Calculated properties

compound, case, theory, remark, result
a-InGaZnO4 cooled at a rate of 3 × 10¹² K/s, "O atom (bonded to 1 Ga and 2 Zn at 1.79 to 1.95 Å), defect-free, quenched sample 5", r²SCAN, such values missed their lab check; a learned potential made the glass, quadrupole coupling C_Q of ¹⁷O 4.78 MHz; field-gradient asymmetry η 0.63
amorphous SiO2 with 4.1 OH per nm², "etch step (*O)2SiF2 + HCl(g) → (*O)SiClF2 + *OH (HCl breaking the Si-O back bond; once the site has reacted with 1 HF), at a site where one Si atom starts bonded to F at 1.57, F at 1.57, O at 1.61, O at 1.61 Å, 1.45 nm² cell", transition-state theory on RPBE//r2SCAN+rVV10, "r2SCAN+rVV10 missed its lab check on barriers; one patch of a glass that a learned potential made; one site of one small amorphous model; the surface is metastable, as it has a lower form", "log10 of the rate of crossing the barrier in s⁻¹ (from the gas at 1 Torr, per free site, 25 °C) -24.0; log10 of the rate of crossing the barrier in s⁻¹ (from the gas at 1 Torr, per free site, 250 °C) -13.0; log10 of the rate of crossing the barrier in s⁻¹ (from the gas at 1 Torr, per free site, 600 °C) -7.1"